Calculated properties

Na2LiAs in P63/mmc, hexagonal by PET-MAD-S 1.6+D3(BJ) (machine-learned potential) -> lowest ω_opt(Γ) (< 0 if imaginary) 73.79 1/cm, directionally averaged lattice thermal conductivity κL at 300 K 3.536 W/m·K, lattice thermal conductivity perpendicular to the c axis at 300 K 3.747 W/m·K, κph ∥ c at 300 K 3.114 W/m·K, direction-averaged lattice contribution to the thermal conductivity at 300 K with every element isotopically pure 3.568 W/m·K
Li2GeF6 (lithium hexafluorogermanate) in P-31m, trigonal by r2SCAN -> formation enthalpy -2.95 eV/atom
Ti3Zn2Al in P4/mmm, tetragonal by PBEsol -> bulk elastic modulus 122 GPa
Cd4HgSe5 in R3m, at 4 GPa by PBEsol -> lowest ω_opt(Γ) (< 0 if imaginary) 13.80 1/cm